First-principles data

With DD-PBE0 on r2SCAN geometries, we obtain for an extra In atom in amorphous La2Si2O7 (charge +2, Fermi level at mid-gap, mean over cells' lowest sites) (remark: not checked against measurements; a learned potential made the glass) an E_sol vs. isolated In atom of -1.42 eV.

With r2SCAN molecular dynamics, we obtain for a primary knock-on molybdenum atom in moly disulfide (2H polytype (6 S neighbours), 150-atom box at 0 K on the r2SCAN+rVV10 lattice, knock-on velocity parallel to [1 -0.71 -0.29 -0.73], 24° from head-on at a bonded neighbour, clearing the S atom 2.2 Å ahead by 1.0 Å, single 20.6 eV knock-on run) a PE at 70.85 fs, referenced to the perfect lattice of 14.48 eV, a PE at 100.66 fs, referenced to the perfect lattice of 14.56 eV, a PE at 155.01 fs, referenced to the perfect lattice of 16.77 eV, a PE at 227.6 fs, referenced to the perfect lattice of 16.19 eV, a PE at 341 fs, referenced to the perfect lattice of 13.34 eV and a PE at 509.85 fs, referenced to the perfect lattice of 13.29 eV.

With ωB97X-D3(BJ), we obtain for the product complex of the gas-phase protolysis MoF6 + CH3C(O)OH → Mo(CH3C(O)O)F5 + HF (singlet) an interatomic distance R(Mo-F) for the bond cleaved during the reaction of 4.05 angstrom, a Mo-F MBO (bond broken on reaction) of 0.00, an interatomic distance R(H-O) for the bond cleaved during the reaction of 3.03 angstrom, a H-O MBO (bond broken on reaction) of 0.00, a Mo-O internuclear distance for the bond formed in going from reactants to products of 2.12 angstrom and a MBO of the Mo–O bond that forms in the reaction of 1.37.

With collision-limit rate theory on ωB97M-V//ωB97X-D3(BJ), we obtain for the gas-phase proton-transfer reaction ZrHF3 + H2 → ZrH2F2 + HF (remark: this method missed its lab check on rates; no saddle was found, and the real rate may be far lower) a decadic logarithm of an upper limit on the probability that a collision results in reaction at 100 °C in the high-pressure limit of -29.9, a decadic logarithm of an upper limit on the probability that a collision results in reaction at 200 °C in the high-pressure limit of -23.5, a decadic logarithm of an upper limit on the probability that a collision results in reaction at 300 °C in the high-pressure limit of -19.3 and a decadic logarithm of an upper limit on the probability that a collision results in reaction at 400 °C in the high-pressure limit of -16.3.

With r2SCAN+rVV10, we obtain for the reaction Si-O + CH3OH → Si-OCH3 + H-O of one molecule with one Si-O bond in non-crystalline La2Si2O7 (one bond chosen as representative, 1.66 Å long, coordination 4 O at the attacked Si and 2 Si at the leaving O, angle at that O 118°) (remark: this method missed its lab check on reaction energies; a learned potential made the glass; other bonds change too; the search is unsure in glasses with a metal) a ΔrE relative to the infinitely separated molecule and glass, negative if exoergic of 0.98 eV.

With RPBE ΔSCF on r2SCAN+rVV10 geometries, we obtain for a C atom (bonded to H, 2 C and Mg; one of 2 alike) of intact adsorbed MgCp2 on adsorbate-free Mo (110) facet (θ = 0.89 nm⁻²) (remark: not checked against measurements; partly dissociated, with a bond stretched by over 18%) a core-level C 1s binding-energy shift (relative to C bonded to H, 2 C and Mg in gaseous MgCp2, after adding the adsorbate-free surface's work function) of -0.90 eV.

With r2SCAN+rVV10 on rescaled r2SCAN geometries, we obtain for the bound P–vacancy pair, with the vacancy on the N site, in zirconium(III) nitride (Fm-3m) (P adjacent to 6 Zr) (remark: not checked against measurements) a vacancy trapping energy of interstitial phosphorus neglecting zero-point energy (positive when trapping is favorable) of 5.87 eV and a P–vacancy binding energy (relative to interstitial P, positive for attraction, with r2SCAN ZPE correction) of 5.87 eV.

Calculations on a free-standing 0.42 nm thick (110) film of OsAl (Pm-3m) (2 atomic layers) with RPBE on rescaled r2SCAN geometries (remark: not checked against measurements) yield an E − E_bulk per atom at 0 K of 0.927 eV per atom and a (E − E_bulk)/A at 0 K (A the nominal surface area) of 2.28 J/m².

With HSE06 on r2SCAN geometries, we obtain for Ti-doped 4H-SiC (P6₃mc, 1.3×10²¹ cm⁻³, 2.78% of C sites substituted) (uncharged dopants in a regular array, each on a quasi-cubic site next to 4 silicon atoms, r2SCAN lattice as before doping, mirror-only site symmetry, SOC ignored) (remark: not checked against measurements; other states lie between the host-like edges) a theoretical minimum filled-to-empty band gap E_gap of the doped material across the Brillouin-zone sampling points of 1.235 eV.

Calculations on a Ga atom (bonded to 5 O; 2.49 Å from the defect) at an O vacancy holding one H (charge -1; as H on metal; the missing O was bonded to 3 In and 1 Ga; nearest metals In at 2.1 Å, In at 2.2 Å, Ga at 2.5 Å, In at 2.7 Å and In at 3.6 Å) in amorphous In-Ga-O with In:Ga = 3:1 with LAK on r2SCAN geometries (remark: such values missed their lab check; a learned potential made the glass; it may ionize in a larger cell; metals trap two of the electrons, and in HSE06 such forms are almost never as stable as charge +1) yield a NQCC C_Q for Ga-71 of 37.2 MHz.

With RPBE//rev-vdW-DF2, we obtain for CoCl2 adsorbed on Co/Si-terminated CoSi(100) precovered with 20.5 Co per nm² (1.17 nm² cell) (remark: the same calculation in rev-vdW-DF2 missed its lab check on clean surfaces; it may split as it lands) an adsorption energy E_ads (negative = bound) of -2.88 eV and a shift in adsorption energy vs. the clean surface (positive if weaker) of -0.27 eV.

Calculations on the aqueous cleavage of the Si-O bond of Si(OH)3-OGa(OH)2(H2O) (a cluster model of a silicate of Ga) by HF2⁻ (3 further explicit waters, etchant at 1 mol/L, a second alternative to the lowest path found, associative path) with ωB97M-V/C-PCM//B3LYP-D4 (remark: this method missed its lab check; the metal has fewer neighbors than in many solids, so may react far more easily than its film; the metal may hold too few waters; forms with a further bridge, which can be much lower, were left out) yield a free energy of activation ΔG_act (25 °C, max. rise from reactants or any prior minimum) of 49.5 kJ/mol.

With ωB97M-V/SMD//B3LYP-D4, we obtain for the third reaction intermediate for H3PO4-induced rupture of the Si-N bond in a SiF3-NHSiF3 cluster representing silicon nitride, in aqueous solution (3 further explicit waters, etchant at 1 mol/L, associative path; at this point: adduct) a Wiberg bond index (WBI) for the Si-N bond to the departing group of 0.39, a partial charge on the central Si from IAO population analysis of 1.96 e and a net atomic charge of the leaving N from IAO population analysis of -0.98 e.

With r2SCAN+rVV10, we obtain for the reaction Si2Cl6 → SiCl3* + SiCl3* (dissociative adsorption; SiCl3 = trichlorosilyl) on bare GaAs(110) surface (surface supercell of 1.35 nm²) a ΔE_ZPE of the product state, referenced to the separated reactants of 0.01 eV.

Calculations on a single Mo adatom on Sn-substituted Al(111) (Sn in 1/4 of the top layer) with RPBE (remark: the same calculation in r2SCAN+rVV10 missed its lab check on metal adatoms; the adatom is metastable, as it's lower once it enters or rearranges the surface; the adatom is partly embedded, or the surface buckles under it; the added element's arrangement is assumed) yield an adatom binding energy relative to the free atom (negative = bound) of -4.042 eV.

With RPBE//rev-vdW-DF2, we obtain for the CHCHCHCHCCH adsorbate on Ir(100) (remark: the same calculation in rev-vdW-DF2 missed its lab check) a formation energy referenced to gas-phase CH4 and H2 of 6.18 eV.

Calculations on SiGe (F-43m) with Cd on 3.12% of the Si sites (7.3×10²⁰ cm⁻³) (ordered alloy, periodic array of neutral dopants, at the undoped r2SCAN lattice, no spin-orbit coupling) with HSE06 on r2SCAN geometries (remark: not checked against measurements; its carriers are neither clearly free nor bound) yield an energy separation of the L valley from the lowest conduction band minimum in the undoped crystal of 0.427 eV and a doping-induced change in the conduction valley offset EL − Ec of 0.020 eV.

Calculations on Al substituting for Ta at the (10-12) twin boundary in WC-type TaN (one solute atom per 0.69 nm²) with RPBE (remark: not checked against measurements) yield a change in Griffith work of interfacial separation per solute atom (Rice-Wang, negative if embrittling), solute at the energetically preferred site on either fracture surface of -1.70 eV.

With binary-encounter-Bethe (BEB) theory on G0W0 levels//ωB97X-D3(BJ), we obtain for gaseous SbOBr (name: bromooxoantimony) (remark: not checked against measurements) a total ionisation cross section σ_ion for 12 eV electrons of 0.479 Å², a total ionisation cross section σ_ion for 15 eV electrons of 2.13 Å², a total ionisation cross section σ_ion for 20 eV electrons of 4.57 Å², a total ionisation cross section σ_ion for 30 eV electrons of 7.64 Å², a total ionisation cross section σ_ion for 50 eV electrons of 9.89 Å² and a total ionisation cross section σ_ion for 70 eV electrons of 10.2 Å².

With harmonic transition-state theory on RPBE//rev-vdW-DF2, we obtain for the reaction SiF4* → SiF3* + F* on Si-terminated NbSi2(10-12) precovered with 5.2 Cl per nm² (1.53 nm² cell) a log10 kb (s⁻¹ per site, unit coverages) at 300 °C of -2.5 and a log10(reaction probability per collision from the gas) at 300 °C, site blocking by the layer ignored of -17.4.

With ωB97M-V/SMD//B3LYP-D4, we obtain for the H3PO4-promoted hydrolytic cleavage of the SiF2-NH bond (Si–N) in cyclic SiF2NH(SiH2NH) (a cluster model for silicon nitride) in water (3 additional explicit H₂O, etchant at 1 mol L⁻¹, associative reaction path) (remark: this method missed its lab check; another path, with a much lower barrier, may be taken instead; ωB97M-V's Si-N barriers are far below those from measured etch rates) a gas-phase electronic energy term in the Gibbs free energy barrier ΔG‡ at 25 °C of 1.1 kJ/mol, a solvation part of ΔG_act (continuum model, T = 25 °C) of 33.8 kJ/mol, a zero-point vibrational energy (ZPVE) contribution to the Gibbs energy of activation at 25 °C of 0.9 kJ/mol, a thermal enthalpy part of the Gibbs energy barrier at 25 °C of -4.5 kJ/mol and an entropic contribution (−TΔS‡) to the Gibbs free energy of activation at 25 °C of 11.4 kJ/mol.

Calculations on C trapped at a vacancy of N in TiN (Fm-3m) with r2SCAN+rVV10 on rescaled r2SCAN geometries (remark: not checked against measurements) yield a log10 of the vacancy-to-host-atom ratio at which half of the carbon is trapped at 100 °C of -97.3, a log10 of the vacancy-to-host-atom ratio at which half of the carbon is trapped at 400 °C of -53.6 and a log10 of the vacancy-to-host-atom ratio at which half of the carbon is trapped at 800 °C of -33.3.

Calculations on the reaction Ti(cyclo[CCHCHCHCH])(Cp)* → Ti(Cp)* + cyclo[CCHCHCHCH]* on Si/Ti-terminated C54-TiSi2(131) (axes a < b < c) with harmonic transition-state theory on r2SCAN+rVV10//rev-vdW-DF2 (remark: the same calculation in rev-vdW-DF2 missed its lab check on barriers; the saddle has no imaginary mode on a rigid slab) yield a log10 kb (s⁻¹ per site, unit coverages) at 300 °C of 6.4.

Calculations on the PtSSe/PtSe2 heterobilayer, PtSSe top layer (Se-Pt-S from below) offset by 1/6 of the cell's long diagonal from AbC CbA stacking (in-plane positions lettered from the bottom up, anions as capitals, layers strained to match, AbC AcB corresponds to 1/3) with r2SCAN+rVV10 (remark: not checked against measurements) yield an energy measured from that of the AbC AcB stacking sequence of 66.22 meV per unit cell, a vdW gap d_vdW (atomic plane to atomic plane) of 3.538 angstrom and an electrostatic potential of the top vacuum region relative to the bottom one of -704.7 mV.